Calculated properties

BaMgCu2Si2 (#164), Zn substituting for Cu (Zn(Cu)), 12.5% Zn substitution
functional: r2SCAN meta-GGA
density of states within about 0.4 eV of the Fermi energy: 0.402 states/eV per atom

Ni2AuSn4 (#166), Li substituting for Au (Li(Au)), 1/4 substitution
functional: HSE06 hybrid DFT
density of states within about 0.4 eV of the Fermi energy: 0.294 states/eV per atom

MgRh2In (Fm-3m), Ag substituting for Rh, 1 in 16
functional: DFT (PBEsol)
density of states within about 0.4 eV of the Fermi energy: 0.302 states/eV per atom

TaNbN (#164)
functional: HSEsol
density of states within about 0.4 eV of the Fermi energy: 0.316 states/eV per atom

Heusler TiCo2Al, W substituting for Ti (W(Ti)), 1/8 substitution
functional: rev-vdW-DF2
density of states within about 0.4 eV of the Fermi energy: 0.611 states/eV per atom
spin polarization ratio near the Fermi energy: 34.13 %
net magnetic moment of the simulation cell (spin only): 9.832 Bohr magnetons
max. atomic spin moment ms: 0.707 Bohr magnetons

Zr2Ni12Si7 (#147), Ge substituting for Si (Ge(Si)) (6-fold site), 1/14 substitution
functional: HSE06 hybrid DFT
density of states within about 0.4 eV of the Fermi energy: 0.345 states/eV per atom

LaZn2Ga (#51)
functional: DFT (PBEsol)
density of states within about 0.4 eV of the Fermi energy: 0.441 states/eV per atom

Sr4Au3Bi (I4/mmm)
functional: OFR2
density of states within about 0.4 eV of the Fermi energy: 0.508 states/eV per atom

VMo3N4 (P-6m2), neutral H interstitial, 32-atom cell
functional: TPSS
density of states within about 0.4 eV of the Fermi energy: 0.378 states/eV per atom

SrPdSn3 (#107), neutral vacancy on the Pd sublattice (V(Pd)), 25-atom host supercell
functional: r2SCAN meta-GGA
density of states within about 0.4 eV of the Fermi energy: 0.336 states/eV per atom

La2AgSi2 (P4/mbm), neutral B interstitial, 30-atom cell
functional: DFT-LDA
density of states within about 0.4 eV of the Fermi energy: 0.535 states/eV per atom

Zr3Ta5C8 (#12)
functional: LDA (VWN)
density of states within about 0.4 eV of the Fermi energy: 0.284 states/eV per atom

Ta10Ge7 (P-31m)
functional: r²SCAN+rVV10+SOC
density of states within about 0.4 eV of the Fermi energy: 0.428 states/eV per atom

W3Al4 (I4/mmm)
functional: SCAN
density of states within about 0.4 eV of the Fermi energy: 0.598 states/eV per atom

ScFe6Ge4 (#166)
functional: r2SCAN meta-GGA
remark: not the ground state
density of states within about 0.4 eV of the Fermi energy: 0.489 states/eV per atom
spin polarization ratio near the Fermi energy: -21.55 %
max. atomic spin moment ms: 2.776 Bohr magnetons

Ti3Pt2PdZn2Al (#38)
functional: DFT (PBEsol)
density of states within about 0.4 eV of the Fermi energy: 0.639 states/eV per atom

Hf5Zn2Ga (I4/mmm)
functional: HSE06 hybrid DFT
density of states within about 0.4 eV of the Fermi energy: 0.664 states/eV per atom

CaMg4Rh (#51), Ag substituting for Mg (Ag(Mg)) (6-fold site), 1/16 substitution
functional: DFT (PBEsol)
density of states within about 0.4 eV of the Fermi energy: 0.509 states/eV per atom

MnFe2Co3Ni6 (#10), neutral Fe on the Co site (Fe(Co)) (next to 4 Co, 2 Fe, 2 Mn and 4 Ni), 24-atom host supercell
functional: DFT-LDA
density of states within about 0.4 eV of the Fermi energy: 1.190 states/eV per atom
spin polarization ratio near the Fermi energy: -2.23 %
net magnetic moment of the simulation cell (spin only): 29.97 Bohr magnetons
max. atomic spin moment ms: 2.614 Bohr magnetons

Mg3IrCu2 (#164)
functional: MS0
density of states within about 0.4 eV of the Fermi energy: 0.332 states/eV per atom

Nb9Bi2S16 (C2/m), far pair
functional: rMS-RPBEl
density of states within about 0.4 eV of the Fermi energy: 0.485 states/eV per atom

Hf4NbC4 (#87), vanadium substituting for Nb, 1/4 substitution
functional: r²SCAN+rVV10
density of states within about 0.4 eV of the Fermi energy: 0.351 states/eV per atom
spin polarization ratio near the Fermi energy: 6.57 %
net magnetic moment of the simulation cell (spin only): 1.601 Bohr magnetons
max. atomic spin moment ms: 1.509 Bohr magnetons

Co5CuAl6 (#65)
functional: HSE06 hybrid DFT
density of states within about 0.4 eV of the Fermi energy: 0.242 states/eV per atom
spin polarization ratio near the Fermi energy: -1.90 %
max. atomic spin moment ms: 1.211 Bohr magnetons

Cs2AuCdO (P-1)
functional: GAM
density of states within about 0.4 eV of the Fermi energy: 0.204 states/eV per atom

In3GaBi4 (#215), Al substituting for Ga (Al(Ga)), 1/4 substitution
functional: HSE06 hybrid DFT
density of states within about 0.4 eV of the Fermi energy: 0.339 states/eV per atom

Au8Ag3Ga2 (#65), neutral Au on the Ag site (Au(Ag)) (10-fold site), 26-atom host supercell
functional: HSE06 hybrid DFT
density of states within about 0.4 eV of the Fermi energy: 0.266 states/eV per atom

Ta7Nb9 (#221)
functional: HISS
density of states within about 0.4 eV of the Fermi energy: 1.128 states/eV per atom

ZnCdGa (#129)
functional: vdW-DF3-opt2
density of states within about 0.4 eV of the Fermi energy: 0.351 states/eV per atom

Y4As3Te (#194), Cl substituting for Te (Cl(Te)), 1/6 substitution
functional: DFT (PBEsol)
density of states within about 0.4 eV of the Fermi energy: 0.277 states/eV per atom

HfTi5NbN7 (#44)
functional: DFT (PBEsol)
density of states within about 0.4 eV of the Fermi energy: 0.410 states/eV per atom
polycrystalline shear modulus in the Voigt-Reuss-Hill approximation: 187.3 GPa
aggregate Young's modulus Y (VRH): 464.5 GPa
Voigt-Reuss-Hill Poisson ratio ν_VRH: 0.240

HfNb2TiO8 (#6), neutral vacancy on the O sublattice (V(O)) (site 1 of 8), 24-atom host supercell
functional: r2SCAN meta-GGA
remark: doubtful: the average over energy may be far from the value at the Fermi level itself, and can even change the other way
density of states within about 0.4 eV of the Fermi energy: 0.342 states/eV per atom

Au12AgZn3 (#123), neutral vacancy on the Au sublattice (V(Au)) (site 2 of 5), 32-atom host supercell
functional: DFT (PBEsol)
density of states within about 0.4 eV of the Fermi energy: 0.289 states/eV per atom